LiI (lithium iodide) (Fm-3m), (110) face, 10.6 Å thick layer by HSE06@PBE → electron affinity χ 1.94 eV [experiment: LiI (Fm-3m): electron affinity = 1.4 eV]
In2Al3P5 (Imm2), (100) surface, 4.0 Å film by PBE (remark: doubtful: it includes the strain energy of another functional's geometry) → surface energy per unit area 0.64 J m-2
Fe2PtNi9 (P4/mmm) by PW91 → average DOS within approximately ±0.4 eV of the Fermi level 1.046 states/eV per atom, spin polarization ratio near the Fermi energy -50.77 %, largest atomic spin magnetic moment 2.822 Bohr magnetons
SrPb2MgNb2O9 (P-3m1) by r²SCAN+rVV10 → volume per atom 12.9 Å3/atom